At the HSE06 on r2SCAN geometries level, an O atom (bonded to 1 In and 2 Ga; 3.38 Å from the defect) at interstitial H (charge -1; as a hydroxyl; nearest metals Ga at 2.3 Å, Ga at 2.8 Å, In at 3.3 Å, In at 3.3 Å and In at 3.6 Å) in a-InGaZnO4 (cooling rate 270 K/ps) (remark: such values missed their lab check; a learned potential made the glass; metals trap two of the electrons, and in HSE06 such forms are almost never as stable as charge +1) shows an electric quadrupole coupling constant C_Q of the O-17 nucleus of 6.21 MHz.